r²SCAN+rVV10 gives As2 Cu2 Ge3 Te2 (Cmc2_1) a spectral bandwidth of optical hyperbolicity of 0.00 eV, a C* (CIE L*C*h) of 5, a CIE L* of 71, an a* (+ red, − green) of 1, a b* of 4 and a solar absorption efficiency of a flat surface of 57 %. hybrid DFT (HSE06) gives C3 Lu4 (I-43d) a calculated energy gap of 1.26 eV. Boltzmann equation in r²SCAN+U, with Cu's mass set to 10 predicts that 3R-CuScO2 (temperature: 300, mass of: Cu, mass: 10.0) has an average lattice thermal conductivity at 300 K (BTE, r2SCAN+U) with the atomic mass of one element changed of 30.16 W m-1 K-1, a largest eigenvalue of the κl tensor at 300 K (Peierls–Boltzmann equation, r2SCAN+U, mass of one species rescaled) of 35.15 W m-1 K-1, a r2SCAN+U BTE phonon thermal conductivity κph in the direction of poorest heat conduction at 300 K, with one element's atomic mass changed of 27.67 W m-1 K-1, a ratio of κph in the most conductive direction to that in the least conductive at 300 K with one element assigned a different mass (BTE, r2SCAN with Hubbard U) of 1.27, an average κL without isotope scattering at 300 K (r2SCAN+U BTE, one element's mass changed) of 30.24 W m-1 K-1 and a mean phonon Γ/ω at 300 K (r2SCAN+U BTE, atomic mass of one species altered) of 1.24 %. PBE0 predicts that Ba5 O21 Si8 (C2/c) (remark: without LO-TO splitting) has a highest optical phonon frequency at Γ of 1200 cm-1. G0W0@r²SCAN predicts that rhombohedral BaTiO3 (R3m) has a G₀W₀ valence-band complexity factor of 3.7, a mh* (G0W0, lightest direction) of 2.00 m_0, a G₀W₀ quasiparticle hole mass in the direction of largest mass of 2.07 m_0, an assured hole Fermi-surface complexity factor Nv*K* at the G₀W₀ level of 2.7 and an assured G0W0 hole DOS effective mass of 3.64 m_0. DFT (r2SCAN) predicts that the (10-11) surface of Hf2 N1 Zn1 (P6_3/mmc) has an electron work function of 3.76 eV. r²SCAN+rVV10 gives the (100) surface of TiBi4 (P4/mcc) a surface energy σ of 0.38 J m⁻². rev-vdW-DF2 gives Br1 Sc1 Te1 (Pmmn) a magnetic moment per atom of 0.00 μB per atom. Boltzmann equation in PET-MAD, on a structure that the potential relaxed and DFT didn't predicts that Hf1 O8 Sn2 Zn2 (Pnnm) (temperature: 300) has a mean lattice thermal conductivity κL at 300 K (BTE, machine learning potential) of 12.59 W m-1 K-1, an average lattice thermal conductivity without isotope scattering at 300 K from the Boltzmann transport equation with a machine-learned interatomic potential of 12.99 W m-1 K-1, a phonon ⟨Γ/ω⟩ at 300 K (MLIP, BTE) of 1.20 %, a relative coherence contribution to the lattice thermal conductivity at 300 K (BTE, machine-learned potential) of 3.25 %, a 4ph share of the total scattering rate of heat-carrying phonons at 300 K (phonon BTE with an ML potential) of 4.5 % and a MLIP-BTE mean free path Λ50 at 50% thermal conductivity accumulation at 300 K of 70.0 nm. DFT (PBEsol) gives TiWAs2 (P-6m2) a magnetic moment per atom of 0.00 μB per atom. DFT (r2SCAN) predicts that Cd2 Nb1 O6 Ta1 (Ima2) has a magnetic moment per atom of 0.00 μB per atom. r²SCAN+rVV10 gives Na2LuO2 (P-3m1) a formation energy of -2.45 eV/atom. r²SCAN+rVV10 predicts that the (112) surface of CuAu-ordered In0.5Al0.5As has a surface energy σ of 0.82 J m⁻². r²SCAN+rVV10 gives the (110) surface of Ag1 Ga3 (Pm-3m) a surface energy σ of 0.61 J m⁻². DFT (r2SCAN) gives the (111) surface of LaMg12 (I4/mmm) a surface energy σ of 0.84 J m⁻². DFT (r2SCAN) gives Mg2 Y2 Zn15 (R-3m) a density ρ of 6.58 g/cm^3, a decomposition energy (negative if stable) of 12 meV per atom, a cohesive energy per atom of 2.04 eV/atom and an electronic DOS g(EF) of 0.23 per eV per atom. r²SCAN, for the best-conducting or the mean polarisation gives Se2 Y1 (P4/nmm) (remark: above a zero of ε1 at 2.33 eV that is too damped to count) an energy of the first plasmon for the polarisation of highest conductivity or averaged over polarisations of 18.12 eV. linear response in r²SCAN gives B6 Sc1 Y1 Zr1 (P6mm) (spin-orbit: if heavy) a λep of 0.32. Boltzmann equation in PET-OMat, on a structure that the potential relaxed and DFT didn't predicts that Mo2 Na1 O4 Rb1 (R-3m) (temperature: 300) has a relative coherence contribution to the lattice thermal conductivity at 300 K (BTE, machine-learned potential) of 2.04 %, a 4ph share of the total scattering rate of heat-carrying phonons at 300 K (phonon BTE with an ML potential) of 15.6 %, a MLIP-BTE mean free path Λ50 at 50% thermal conductivity accumulation at 300 K of 16.9 nm, a MLIP lattice thermal conductivity in the a direction at 300 K from the phonon BTE of 14.23 W m-1 K-1, a b-axis lattice thermal conductivity at 300 K (machine-learned interatomic potential, phonon BTE) of 14.23 W m-1 K-1 and a phonon thermal conductivity along the c axis at 300 K from the BTE with an ML potential of 2.48 W m-1 K-1. DFT (r2SCAN) gives Au5 Fe2 Ir1 (P4/mmm) a highest magnetic moment on any atom of 3.29 Bohr magnetons, a magnetisation μ0M of 0.00 T, an unsigned degree of spin polarisation at EF of 0.00 % and a FM stabilisation energy against the most favourable competing order of -104 meV per magnetic atom. r²SCAN's bands fitted to HSE06's (with spin-orbit coupling) gives Ge4Te3S (R-3m) (temperature: 600, bands: hse06, carriers: holes, doping: 19) a HSE06+SOC band gap of the bands used of 0.37 eV. r²SCAN+D4 predicts that Mo6 P5 Te2 (R3m) has a magnetic moment per atom of 0.00 μB per atom. DFT (r2SCAN) gives Al2 As1 Bi3 Ga1 In1 (Pmm2) a density ρ of 6.29 g/cm^3, a decomposition energy (negative if stable) of 69 meV per atom, a cohesive energy per atom of 2.88 eV/atom and an electronic DOS g(EF) of 0.01 per eV per atom. DFT (r2SCAN) gives Y2AlTeSeBr3Cl2 (P-1) a magnetic moment per atom of 0.00 μB per atom.